When Al on Si's site next to Au on Si's site in diamond cubic Si [Fd-3m] (charge -1, spin 1/2, about Cs symmetry, nucleus: Al with 3 Si at 2.43 to 2.44 Å and 1 Au at 2.53 Å, part of the defect, 3.77 Å from the atom with the most spin) is calculated with PBEsol on HSE06 geometries, the quadrupole coupling constant C_Q(²⁷Al) is 13.9 MHz and the spin-up minus spin-down electron count in the atom's Voronoi cell is 0.018 electrons.
When aluminum on the nitrogen site in AlN (charge +3, spin 1/2, about C1 symmetry, nucleus: Al with 2 N at 2.00 to 2.08 Å and 4 Al at 2.31 to 2.61 Å, part of the defect and with the most spin) is calculated with PBEsol on HSE06 geometries (remark: this charge is never the stable one), the quadrupole coupling constant C_Q(²⁷Al) is 15.1 MHz and the spin-up minus spin-down electron count in the atom's Voronoi cell is 0.324 electrons.
We ran DD-PBE0 on HSE06 geometries on a complex of a carbon atom occupying an aluminum lattice site and the aluminum vacancy in sapphire (Al₂O₃) (charge +2, spin 2, about C1 symmetry, nucleus: Al with 6 O at 1.82 to 2.05 Å, 1.89 Å from the atom with the most spin) (remark: the ground state is unsure) and found that its quadrupole coupling constant C_Q(²⁷Al) is -4.78 MHz and its spin-up minus spin-down electron count in the atom's Voronoi cell is -0.008 electrons.
We ran DD-PBE0 on HSE06 geometries on an aluminum atom occupying a silicon lattice site in β-Si₃N₄ [P6₃/m, hexagonal] (charge 0, spin 1/2, about Cs symmetry, nucleus: Al with 4 N at 1.81 to 1.91 Å, part of the defect, 1.91 Å from the atom with the most spin) and found that its quadrupole coupling constant C_Q(²⁷Al) is 7.95 MHz and its spin-up minus spin-down electron count in the atom's Voronoi cell is -0.002 electrons.
When a complex of an aluminum atom occupying a hafnium lattice site and the oxygen vacancy in monoclinic HfO₂ (charge 0, spin 1/2, on the O site with 3 Hf at a mean 2.08 Å, about C1 symmetry, nucleus: Al with 5 O at 1.84 to 2.05 Å, part of the defect, 4.31 Å from the atom with the most spin) is calculated with HSE06, the quadrupole coupling constant C_Q(²⁷Al) is 8.86 MHz, the asymmetry parameter of the electric-field-gradient (EFG) tensor is 0.16, the spin-up minus spin-down electron count in the atom's Voronoi cell is 0.066 electrons, the s contribution to the site's PAW-sphere spin magnetisation is 0.004 electrons, the integrated p spin density inside the atomic PAW sphere is 0.005 electrons and the d-orbital spin population in the atom's PAW sphere is 0.002 electrons.